When a neutral vacant zirconium site (Vac(Zr)) (3-fold site) in In1 N2 Zr3 (P6_3/mmc, no. 194) (relative to the pure elements, supercell of 36 atoms) is calculated with PBEsol, the formation energy E_f is 2.9 eV.